{"compound": "tetragonal Be2LaN2", "space_group": "I41/amd", "method": "r2SCAN meta-GGA", "atomic volume [Å3/atom]": 13.2}
{"compound": "Na3Li4Mg3Cl13", "space_group": "P63", "method": "r2SCAN meta-GGA", "ΔE_f [eV/atom]": -2.05}
{"compound": "CsLi(N3)2", "space_group": "P21/m", "method": "HSE06 hybrid DFT", "theoretical minimum direct energy gap [eV]": 5.33}
{"compound": "calcite-type BaCO3", "method": "r2SCAN+rVV10", "ΔE_f [eV/atom]": -2.41, "experiment": "BaCO3 (witherite, Pnma): formation enthalpy = -1216.3 kJ/mol (298 K)"}
{"compound": "trigonal Pd2Se3Te4", "space_group": "P31m", "method": "DFT-LDA", "ρ_calc [g cm⁻³]": 7.72, "electronic density of states at the Fermi level N(E_F) [per eV per atom]": 0.52}
{"compound": "HfPtGe", "space_group": "Pnma", "method": "r2SCAN meta-GGA", "remark": "only rough, in a semimetal", "ratio of the second-largest to the largest principal plasma energy": 0.77}
{"compound": "pyrite-type S2Zn", "method": "r2SCAN meta-GGA", "low-frequency dielectric constant": 16.4}
{"compound": "orthorhombic ClNSn", "space_group": "Pmmn", "method": "r2SCAN meta-GGA", "electron density-of-states effective mass [m₀]": 0.28, "effective electron mass m_n* in the direction of lowest mass [m₀]": 0.23, "m*_e along the heaviest axis [m₀]": 0.40, "energy separation to the next conduction band at the CBM [eV]": 1.26, "density of states effective mass of holes m_dh [m₀]": 5.15, "smallest principal effective mass of holes [m₀]": 0.70}
{"compound": "hexagonal Bi2RuZr6", "space_group": "P-62m", "method": "DFT (PBEsol)", "logarithmically averaged phonon energy ħω_log [meV]": 11.1, "λ_L (clean limit) [nm]": 90, "ξ_clean [nm]": 36, "superconducting gap variation over the Fermi surface [%]": 45, "λ⟨ω²⟩ [meV²]": 158}
{"compound": "orthorhombic Al2NiPt2Sr", "space_group": "Cmmm", "method": "DFT (PBE)", "ρ_calc [g cm⁻³]": 9.24, "energy above the convex hull of competing phases [meV/atom]": 20, "cohesive energy E_c [eV/atom]": 4.90, "electronic density of states at the Fermi level N(E_F) [per eV per atom]": 0.30}
{"compound": "monoclinic CaSe4Zr2", "space_group": "P2/m", "method": "r2SCAN, for the best-conducting or the mean polarisation", "lowest plasmon excitation energy (polarization-averaged or polarized along the best-conducting direction) [eV]": 1.59}
{"compound": "Sc3PbN", "space_group": "Pm-3m", "method": "DFT (PBE)", "magnetization M [Bohr magnetons per atom]": 0.00}
{"compound": "RbK3BH4", "space_group": "P-4m2", "method": "r2SCAN meta-GGA", "magnetization M [Bohr magnetons per atom]": 0.00}
{"compound": "tetragonal MgRu2Y3", "space_group": "P4/mmm", "method": "r2SCAN+rVV10", "theoretical energy gap [eV]": 0.00}
{"compound": "CsBiO2", "space_group": "C2/c", "method": "r2SCAN meta-GGA", "atomic volume [Å3/atom]": 24.6}
{"compound": "rhombohedral CdGeP2S6", "space_group": "R3", "method": "r2SCAN+D4", "remark": "without LO-TO splitting", "highest Γ-point phonon frequency [cm-1]": 576}